{"compound": "gaseous n-C3F7", "system": "name: heptafluoropropyl radical", "method": "binary-encounter-Bethe (BEB) theory on Hartree-Fock orbitals with an ωB97M-V threshold", "remark": "not checked against measurements", "electron energy at the peak of the ionization cross section [eV]": 127}
{"compound": "gaseous SF5Cl", "system": "name: chloropentafluorosulfur", "method": "binary-encounter-Bethe (BEB) theory on Hartree-Fock orbitals with an ωB97M-V threshold", "remark": "not checked against measurements", "electron energy at the peak of the ionization cross section [eV]": 110}
{"compound": "gaseous MeNO2", "system": "name: nitromethane", "method": "binary-encounter-Bethe (BEB) theory on Hartree-Fock orbitals with an ωB97M-V threshold", "remark": "not checked against measurements", "electron energy at the peak of the ionization cross section [eV]": 96}
{"compound": "gaseous CH2Ph", "system": "name: benzyl radical", "method": "binary-encounter-Bethe (BEB) theory on Hartree-Fock orbitals with an ωB97M-V threshold", "remark": "not checked against measurements", "electron energy at the peak of the ionization cross section [eV]": 74}
{"compound": "gaseous SnO2", "system": "name: tin dioxide", "method": "binary-encounter-Bethe (BEB) theory on Hartree-Fock orbitals with an ωB97M-V threshold", "remark": "not checked against measurements", "electron energy at the peak of the ionization cross section [eV]": 81}
{"compound": "gaseous SnS", "system": "name: tin monosulfide", "method": "binary-encounter-Bethe (BEB) theory on Hartree-Fock orbitals with an ωB97M-V threshold", "remark": "not checked against measurements", "electron energy at the peak of the ionization cross section [eV]": 49}
{"compound": "gaseous CS", "system": "name: carbon monosulfide", "method": "binary-encounter-Bethe (BEB) theory on Hartree-Fock orbitals with an ωB97M-V threshold", "remark": "not checked against measurements", "electron energy at the peak of the ionization cross section [eV]": 66}
{"compound": "gaseous 4-MeOC6H4NH2", "system": "name: 4-methoxyaniline", "method": "binary-encounter-Bethe (BEB) theory on Hartree-Fock orbitals with an ωB97M-V threshold", "remark": "not checked against measurements", "electron energy at the peak of the ionization cross section [eV]": 78}